Simulation summary

With a learned potential, on a structure that it relaxed and DFT didn't, we obtain for Ir4BeZn2Ga in P4/mmm (partner: Cu(111)) a work of adhesion to Cu(111) from a machine-learning potential (structure relaxed with the potential, not with DFT) of 4.42 J m⁻².
With a learned potential, on a structure that it relaxed and DFT didn't, we obtain for GaIr4Pr in P6/mmm, No. 191 (partner: Cu(111), face: (0 0 1)) a work of adhesion to Cu(111) from a machine-learning potential (structure relaxed with the potential, not with DFT) of 3.92 J m⁻².
With a learned potential, on a structure that it relaxed and DFT didn't, we obtain for Hf$_8$CoSi$_3$ in P422, #89 (partner: Cu(111), face: (1 1 0)) a work of adhesion to Cu(111) from a machine-learning potential (structure relaxed with the potential, not with DFT) of 3.53 J m⁻².
With a learned potential, on a structure that it relaxed and DFT didn't, we obtain for LuRu$_2$Ga in Fm$\bar{3}$m, #225 (partner: Cu(111), face: (0 0 1)) a work of adhesion to Cu(111) from a machine-learning potential (structure relaxed with the potential, not with DFT) of 3.59 J m⁻² and a wetting ratio with Cu(111) from a machine-learned potential (structure relaxed with that potential, not with DFT) of 1.01.
Calculations on ordered Ir$_2$ZnGa$_{0.5}$Al$_{0.5}$ in P4/mmm, #123 (partner: Cu(111)) with a learned potential, on a structure that it relaxed and DFT didn't yield a work of adhesion to Cu(111) from a machine-learning potential (structure relaxed with the potential, not with DFT) of 4.32 J m⁻² and a wetting ratio with Cu(111) from a machine-learned potential (structure relaxed with that potential, not with DFT) of 1.21.